Computed values

- Mg3Ag3Zn2 intermetallic (Immm), (100) surface plane, 8.3-Å-thick slab: vdW-DF-C09 (remark: doubtful: it includes the strain energy of another functional's geometry) surface energy 1.42 J/m²
- TaOI2 (C2/m): r²SCAN+D3(BJ) electron effective mass 0.83 electron masses